HfZn3 intermetallic (space group P63/mmc, #194) by rMS-RPBEl => mean density of states in a window of roughly ±0.2 eV centred on EF 0.406 states/eV per atom
TaIr2Ga intermetallic (space group I4/mmm, #139) by WC => mean density of states in a window of roughly ±0.2 eV centred on EF 0.289 states/eV per atom, mean Fermi speed 3.968 10⁵ m/s
VPd intermetallic (space group P4/mmm, #123) by DFT-LDA => mean density of states in a window of roughly ±0.2 eV centred on EF 0.901 states/eV per atom, mean Fermi speed 3.944 10⁵ m/s, G_VRH 114.0 GPa, Young's modulus E in the Hill approximation 295.0 GPa, C11 464.1 GPa, C12 83.50 GPa
Mo3S4Se2 (space group P3m1) by rev-vdW-DF2 => mean density of states in a window of roughly ±0.2 eV centred on EF 0.420 states/eV per atom